DFT results

CH3-terminated amorphous SiO2 (4.1 Si-CH3 nm⁻²), surface Si atom (bonded to 4 O, and to C of the adsorbate; 3.3 Å below the adsorbate-free surface's top heavy atom) beside intact adsorbed 1,3-dimethylimidazol-2-ylidene, coverage 0.69 per nm² by r²SCAN ΔSCF on r²SCAN+rVV10 geometries (remark: its lab check passed, but had no case like this; one small patch, and a learned potential made the glass) -> binding energy Eb of the silicon 2p3/2 level with respect to the vacuum level of the surface without adsorbates (calibrated to one measured line) 107.69 eV, ΔBE(Si 2p3/2) vs. the substrate peak -0.40 eV, Si 2p3/2 BE shift from the substrate line (initial-state part only) -0.04 eV, final-state term of ΔEB(Si 2p3/2) relative to the substrate peak -0.36 eV
bare (100)-oriented silicon surface with asymmetric dimers in a primitive (2×2) pattern, surface Si atom (bonded to 3 Si, and to O of the adsorbate; 0.4 Å below the adsorbate-free surface's top heavy atom) beside intact adsorbed SiMe3(OH), coverage 0.85 per nm² by PBEsol ΔSCF on r²SCAN+rVV10 geometries (remark: its lab check passed, but had no case like this; at best metastable, as a reacted form is lower) -> binding energy Eb of the silicon 2p3/2 level with respect to the vacuum level of the surface without adsorbates (calibrated to one measured line) 105.26 eV, ΔBE(Si 2p3/2) vs. the substrate peak 0.92 eV